Simulation summary

1. gas-phase reaction RuO4 + Si(NH2)(OSiH3)3 → RuO3(OSi(OSiH3)3)(NH2), second reactant: a molecular model of an amino group on oxide; surface modeled: silicon oxynitride: ωB97M-V//ωB97X-D3(BJ) (ωB97X-V for some structures) (remark: not checked against measurements; one step's saddle wasn't found in DFT) TS enthalpy at 298 K relative to separated reactants (singlet pathway, step 2 of 2) 74.7 kJ mol⁻¹
2. gas-phase oxidative addition Rh(EtCp) + H2 → RhH2(EtCp): ωB97M-V//ωB97X-D3(BJ) (remark: this method missed its lab check on activation energies; DFT didn't confirm the whole path) TS enthalpy at 298 K vs. separated reactants (triplet path, step 2 of 2) -21.9 kJ mol⁻¹